Computed values

| compound | space group | functional | result |
|---|---|---|---|
| orthorhombic Pt7Rh9Ta4 | Pmm2, orthorhombic | DFT (r2SCAN) | formation enthalpy -0.6 eV/atom |
| tetragonal Al4Re7Mo | P4mm, tetragonal | DFT (r2SCAN) | r.m.s. velocity on the Fermi surface 3.87 10⁵ m/s; plasma frequency for light polarized along a 4.19 eV; Drude plasma frequency for E ∥ b 4.19 eV; plasma frequency along the c axis 1.06 eV |